Simulation summary

compound & symmetry & case & functional & remark & vibrational energy ħω of He in the fixed host (lowest of three modes) [meV] & vibrational energy ħω of He in the fixed host (middle of three modes) [meV] & vibrational energy ħω of He in the fixed host (highest of three modes) [meV] \\
\hline
titanium aluminide (TiAl) & No. 123 & He$_{i}$, most favorable position, He surrounded by 1 Ti and 4 Al atoms & r2SCAN meta-GGA & run without spin, though r2SCAN would give the crystal moments & 63 & 63 & 96 \\